At the r2SCAN+rVV10 level, the band of the Si-O stretch of OH bonded to Si (mixed with the motion of the slab's own bonds; the higher in wavenumber of 2 such; 2 modes per cell) at the reacting site after the step O-SiMe3* + HfCl4 → O-HfCl3* + SiMe3Cl (earlier: SiMe3(NMe2) binds at O-H and loses NMe2 as HNMe2) on hydroxylated α-cristobalite SiO₂(101) (single silanols, 4.9 OH/nm²) (1.6 nm² cell) (remark: the product may have lower forms) shows a mean length of the bonds involved in the stretch of 1.615 Å, a Cartesian harmonic force constant k coupling the two atoms along their bond of 28.7 eV/Å² and a relative contribution of the named vibration to the band of 69 %.